Computed values

[DFT-r2SCAN] monoclinic Ge8Sn4SeSTe10 (Cm): volume = 28.7 Å³/atom
[DFT-PBEsol] OsAl2 (I4/mmm), (001) surface, 8.3 Å film: surface energy = 2.17 J/m2
[DFT-r2SCAN] ScTa2Fe9 (C2/m): density of states within about 0.4 eV of the Fermi level = 0.619 states/eV per atom, spin polarisation near the Fermi level = -5.37 %, largest spin moment on one atom = 2.473 μB
[r2SCAN+D3(BJ)-ATM] La2PdO2 (I4/mmm), (100) surface, 7.9 Å film: electron affinity = 2.30 eV
[PBEsol+D3] GaAl2P3 (P31m), (10-10) surface, 17.3 Å film: electron affinity = 3.94 eV
[DFT-PBEsol] tetragonal Ru3CoAl4(100) surface (I4/mmm), 4.2 Å thin film: net magnetic moment = 0.27 μB/atom
[BLYP] tetragonal Ti2Si (I4/mcm): density of states within about 0.4 eV of the Fermi level = 0.675 states/eV per atom
[PET-MAD-S 1.6 (machine-learned potential)] orthorhombic Au2Ag6Sb (Immm): formation energy = 0.03 eV/atom
[PET-MAD-S 1.6 (machine-learned potential)] hexagonal Hf6PtIn2 (P-62m), neutral Hf-on-In antisite, relative to the pure elements, supercell of 27 atoms: formation energy = 0.71 eV
[B3LYP] triclinic SrSiO3 (P-1): calculated widest gap near the Fermi level = 6.371 eV, calculated gap between filled and empty levels = 6.371 eV
[DFT-PBEsol] orthorhombic HfTiC2 (Pmmn): density of states within about 0.2 eV of the Fermi level = 0.149 states/eV per atom
[r2SCAN+SOC] tetragonal Ba5Ca (P4/mmm), neutral interstitial He, calculated in a cell of 24 atoms: density of states within about 0.4 eV of the Fermi level = 1.396 states/eV per atom
[DFT-PBEsol] Cs2ZnSnTe3Se (Cm): hole mass (harmonic mean over directions) = 0.456 m_e, shear modulus (Hill average) = 9.42 GPa, Young's modulus (Hill average) = 24.12 GPa, highest zone-centre vibration of the computed cell = 217.1 cm⁻¹, energy of mixing from Cs2ZnSnTe4 and Cs2ZnSnSe4 in the I-42m structure = 6.757 meV/atom, Poisson's ratio (Hill average) = 0.280
[SevenNet-l3i5 (machine-learned potential)] trigonal ScAl2Si2(0001) surface (P-3m1), 12.3 Å thin film: surface energy = 0.86 J/m2
[DFT-PBEsol] CaPd2Sn, (001) film, about 11 Å thick (on the ordered crystal's own axes), with Sr for the outermost Ca: density of states within about 0.2 eV of the Fermi level = 0.394 states/eV per atom
[DFT-r2SCAN] Ba2CaAu (P4mm), La substituting for Ba (9-fold site), 1 in 16: density of states within about 0.4 eV of the Fermi level = 0.975 states/eV per atom